r2SCAN+rVV10 predicts that the reaction F(g) → F(surface) on initially clean Ru(10-10) after adsorption of 8.7 F atoms per nm² (0.92 nm² cell) (remark: this method missed its lab check; its electronic state is in doubt; r2SCAN+rVV10's magnetism here may be an artefact) has a mean energy of reaction for building up this coverage from zero of -4.26 eV. r2SCAN+rVV10 gives a C atom (bonded to O and 3 C) of intact adsorbed tBuOH on 0.25 ML O(fcc)/Ir(111)-(2×2) (coverage 0.98 per nm²) a d(C–O) of 1.48 Å, a shortest C-C bond distance of 1.51 Å, a maximum C–C bond length of 1.52 Å and a z coordinate relative to the highest non-hydrogen atom of the slab without adsorbate of 2.3 Å. optB88-vdW//rev-vdW-DF2 predicts that adsorbed CF4 on Rh(100) (remark: the same calculation in rev-vdW-DF2 missed its lab check on binding energies) has a free energy of adsorption with harmonic vibrational contributions at 200 °C and 10 Pa of 0.82 eV, a free energy of adsorption with harmonic vibrational contributions at 300 °C and 10 Pa of 1.02 eV and a free energy of adsorption with harmonic vibrational contributions at 400 °C and 10 Pa of 1.22 eV. DFT (r2SCAN) gives an In atom (neighbours O at 2.08, 2.12, 2.14, 2.15 and 2.22 Å; nearest metal Zn at 3.27 Å; 2.44 Å from the defect) at an O vacancy (charge +2; the missing O was bonded to 3 In; nearest metals In at 2.4 Å, In at 2.5 Å, In at 3.0 Å, Zn at 3.1 Å and In at 3.2 Å) in In-Ga-Zn oxide (amorphous, 3:1:1 metal atomic ratio) (remark: not checked against measurements; a learned potential made the glass; without the cell's charged background, about 0.2 eV higher per unit of positive charge; with the core hole its sign may differ) an In 1s XPS binding energy shift (initial-state approximation) referenced to the mean of all In sites in the defect-free film of 0.39 eV and an initial-state indium 1s core-electron binding energy minus that of the same atom without the defect of 0.55 eV.